Task: estimate the r²SCAN result for trigonal Ca₃SeS₂ (space group #164).
Answer: E_f -2.41 eV per atom

Q: What does r²SCAN give for monoclinic Ba₃Si₄P₆ (space group #11)?
A: The E_f is -0.82 eV per atom.

Task: estimate the r²SCAN result for Cu2VO3(AsO4) (space group Cm).
Answer: E_f -1.50 eV per atom

Task: estimate the r²SCAN result for orthorhombic antimony tetroxide (space group #33).
Answer: E_f -1.50 eV per atom
Experimentally, it has a formation enthalpy of -907.5 kJ/mol for Sb2O4 (cervantite, 298.15 K).

Q: What does r²SCAN+U give for Sr3CoPtO6 (space group C2/c)?
A: The E_f is -2.26 eV per atom.

Task: estimate the r²SCAN+U result for Mn(BF4)F (space group C2/c).
Answer: E_f -3.03 eV per atom

Q: What does r²SCAN give for tetragonal CuAg₄F₅ (space group #87)?
A: The E_f is -1.27 eV per atom.

Task: estimate the r²SCAN result for tetragonal YLF (space group #88).
Answer: E_f -4.06 eV per atom

Q: What does r²SCAN give for monoclinic CuGe₂P₃ (space group #9)?
A: The E_f is -0.14 eV per atom.

Task: estimate the r²SCAN result for trigonal Sr₂H₃I (space group #164).
Answer: E_f -1.01 eV per atom

Q: What does r²SCAN give for orthorhombic CuTb₂KS₄ (space group #63)?
A: The E_f is -1.93 eV per atom.

Q: What does r²SCAN give for KYW2O8 (space group C2/c)?
A: The E_f is -2.78 eV per atom.

Q: What does r²SCAN+rVV10 give for orthorhombic Ba₃SiS₅ (space group #62)?
A: The E_f is -2.05 eV per atom.

Task: estimate the r²SCAN result for Ca2MgTeO6 (space group P21/c).
Answer: E_f -2.55 eV per atom

Task: estimate the r²SCAN+U result for triclinic V₅O₉ (space group #1).
Answer: E_f -2.50 eV per atom
Experiment gives V5O9 (P-1) a formation enthalpy of -3380.4 kJ/mol (298 K).

Q: What does r²SCAN give for Ba3CaIr2O9 (space group P-3m1)?
A: The E_f is -2.20 eV per atom.